Simulation summary

Q: What does r2SCAN meta-GGA give for an O atom (bonded to 1 In, 1 Ga and 2 Zn; 3.31 Å from the defect) at an O vacancy holding two H (charge 0; as two H on metals; the missing O was bonded to 3 In and 1 Ga; nearest metals Ga at 1.9 Å, In at 2.3 Å, In at 2.4 Å, In at 2.8 Å and In at 3.6 Å) in low-density non-crystalline InGaZnO4 (mass density 5.53 g/cm³) (remark: such values missed their lab check; a learned potential made the glass; includes a lasting rearrangement of the glass)?
A: The ¹⁷O quadrupolar coupling constant C_Q is 3.57 MHz and the quadrupole asymmetry parameter η is 0.41.